Compound; Symmetry; System; Method; Result
TiO₂-II(001) surface; -; 7.3 Å thin film; DFT (PBEsol); "average nearest-neighbor distance 1.847 angstrom; slab thickness between the outermost nuclei 6.397 angstrom; closest atom–atom distance 1.789 angstrom"
L10 NiFe; P4/mmm; (110) surface, 10.5 Å film; DFT (PBEsol); "average nearest-neighbor distance 2.444 angstrom; slab thickness between the outermost nuclei 8.706 angstrom; closest atom–atom distance 2.421 angstrom"
Bi₂O₂S(101) surface; I4/mmm, tetragonal; 7.4 Å thin film; DFT (PBE); "average nearest-neighbor distance 2.301 angstrom; slab thickness between the outermost nuclei 5.885 angstrom; closest atom–atom distance 2.162 angstrom"
MgPbSeTe(11-20) surface; R3m, rhombohedral; 6.4 Å thin film; DFT (r2SCAN); "average nearest-neighbor distance 2.733 angstrom; slab thickness between the outermost nuclei 4.480 angstrom; closest atom–atom distance 2.494 angstrom"
Fe3Co2Ni; P4/mmm; (110) surface, 4.0 Å film; DFT (PBEsol); "average nearest-neighbor distance 2.350 angstrom; slab thickness between the outermost nuclei 2.129 angstrom; closest atom–atom distance 2.345 angstrom"
rock-salt BaS(110) surface; Fm-3m, cubic; 20.2 Å thin film; DFT (PBEsol); "average nearest-neighbor distance 3.096 angstrom; slab thickness between the outermost nuclei 17.70 angstrom; closest atom–atom distance 3.024 angstrom"
K₂AgTaS₄(010) surface; Fddd, orthorhombic; 13.5 Å thin film; DFT (PBE); "average nearest-neighbor distance 2.562 angstrom; slab thickness between the outermost nuclei 12.28 angstrom; closest atom–atom distance 2.287 angstrom"
antifluorite K₂S(111) surface; -; 17.0 Å thin film; DFT (r2SCAN); "average nearest-neighbor distance 3.205 angstrom; slab thickness between the outermost nuclei 14.96 angstrom; closest atom–atom distance 3.199 angstrom"
Be₃Cu(001) surface; C2/m, monoclinic; 19.3 Å thin film; DFT-LDA; "average nearest-neighbor distance 2.177 angstrom; slab thickness between the outermost nuclei 18.13 angstrom; closest atom–atom distance 2.107 angstrom"
InP(110) surface; -; 10.5 Å thin film; DFT (PBE); "average nearest-neighbor distance 2.560 angstrom; slab thickness between the outermost nuclei 8.871 angstrom; closest atom–atom distance 2.538 angstrom"
TiGeSi; Fdd2; (100) surface, 4.9 Å film; DFT (PBEsol); "average nearest-neighbor distance 2.353 angstrom; slab thickness between the outermost nuclei 3.252 angstrom; closest atom–atom distance 2.286 angstrom"
orthorhombic ZnSiN2; Pna21; (010) surface, 6.2 Å film; DFT (PBEsol); "average nearest-neighbor distance 1.755 angstrom; slab thickness between the outermost nuclei 5.139 angstrom; closest atom–atom distance 1.654 angstrom"
face-centered cubic Cs(110) surface; -; 8.1 Å thin film; DFT (PBEsol); "average nearest-neighbor distance 5.365 angstrom; slab thickness between the outermost nuclei 5.363 angstrom; closest atom–atom distance 5.363 angstrom"
LaNiSi(110) surface; I4₁md, tetragonal; 5.8 Å thin film; DFT-LDA; "average nearest-neighbor distance 2.438 angstrom; slab thickness between the outermost nuclei 4.211 angstrom; closest atom–atom distance 2.197 angstrom"
NbP(110) surface; I4₁md, tetragonal; 8.2 Å thin film; DFT (PBEsol); "average nearest-neighbor distance 2.461 angstrom; slab thickness between the outermost nuclei 7.147 angstrom; closest atom–atom distance 2.380 angstrom"
Ta₂O₅(110) surface; Cmmm, orthorhombic; 14.9 Å thin film; DFT (PBE); "average nearest-neighbor distance 1.922 angstrom; slab thickness between the outermost nuclei 13.26 angstrom; closest atom–atom distance 1.840 angstrom"
Li₂AgSn(110) surface; Fm-3m, cubic; 4.5 Å thin film; DFT-LDA; "average nearest-neighbor distance 2.761 angstrom; slab thickness between the outermost nuclei 3.054 angstrom"
C54 TiSi₂(100) surface; Fddd, orthorhombic; 7.2 Å thin film; DFT (PBE); "average nearest-neighbor distance 2.459 angstrom; slab thickness between the outermost nuclei 5.925 angstrom; closest atom–atom distance 2.396 angstrom"
GeSiO₄(010) surface; Cmmm, orthorhombic; 12.4 Å thin film; DFT (PBE); "average nearest-neighbor distance 1.811 angstrom; slab thickness between the outermost nuclei 11.75 angstrom; closest atom–atom distance 1.707 angstrom"
Ta₂NbSi₆(001) surface; C222, orthorhombic; 19.7 Å thin film; DFT (r2SCAN); "average nearest-neighbor distance 2.576 angstrom; slab thickness between the outermost nuclei 17.68 angstrom; closest atom–atom distance 2.529 angstrom"
RuCo3Ni2; P3m1; (11-20) surface, 7.6 Å film; DFT (PBEsol); "average nearest-neighbor distance 2.381 angstrom; slab thickness between the outermost nuclei 6.455 angstrom; closest atom–atom distance 2.344 angstrom"
MgHf₂O₅(001) surface; Cmcm, orthorhombic; 15.5 Å thin film; DFT (r2SCAN); "average nearest-neighbor distance 1.972 angstrom; slab thickness between the outermost nuclei 14.49 angstrom; closest atom–atom distance 1.832 angstrom"
Ga2PBr; -; sheet; DFT (PBEsol); "average nearest-neighbor distance 2.444 angstrom; vertical distance between the top and bottom atoms 8.698 angstrom; lattice parameter along the a axis 3.578 angstrom; b lattice parameter 4.905 angstrom; mean separation ⟨d⟩ between gallium and its 4 closest neighbors 2.480 angstrom"
NbMoN₂(11-20) surface; P3m1, trigonal; 4.4 Å thin film; DFT (PBE); "average nearest-neighbor distance 2.072 angstrom; slab thickness between the outermost nuclei 2.809 angstrom; closest atom–atom distance 1.986 angstrom"
Ti3Se4; P63/m; (0001) surface, 8.9 Å film; DFT (PBE); "average nearest-neighbor distance 2.501 angstrom; slab thickness between the outermost nuclei 7.944 angstrom; closest atom–atom distance 2.432 angstrom"
O3-LiCoO₂(11-20) surface; -; 8.5 Å thin film; DFT (PBE); "average nearest-neighbor distance 1.913 angstrom; slab thickness between the outermost nuclei 6.975 angstrom; closest atom–atom distance 1.869 angstrom"
gamma-CuBr; F-43m; (110) surface, 15.8 Å film; DFT (PBEsol); "average nearest-neighbor distance 2.388 angstrom; slab thickness between the outermost nuclei 14.19 angstrom; closest atom–atom distance 2.355 angstrom"
h-ScN; P63/mmc; (11-20) surface, 9.2 Å film; DFT (PBEsol); "average nearest-neighbor distance 2.077 angstrom; slab thickness between the outermost nuclei 7.289 angstrom; closest atom–atom distance 2.034 angstrom"
Ge₂PbC₃; P3m1, trigonal; atomically thin sheet, N = 2 layers; rev-vdW-DF2; "average nearest-neighbor distance 1.962 angstrom; vertical distance between the top and bottom atoms 18.79 angstrom; average interlayer spacing 11.16 angstrom"
hcp Cd(10-10) surface; -; 7.6 Å thin film; DFT (PBEsol); "average nearest-neighbor distance 2.926 angstrom; slab thickness between the outermost nuclei 5.431 angstrom; closest atom–atom distance 2.926 angstrom"
ZnWO₄(001) surface; P2/c, monoclinic; 7.5 Å thin film; DFT (PBE); "average nearest-neighbor distance 1.846 angstrom; slab thickness between the outermost nuclei 7.076 angstrom; closest atom–atom distance 1.768 angstrom"
Sc₂AlN₃(010) surface; C2/c, monoclinic; 9.3 Å thin film; DFT (PBEsol); "average nearest-neighbor distance 2.032 angstrom; slab thickness between the outermost nuclei 7.732 angstrom; closest atom–atom distance 1.958 angstrom"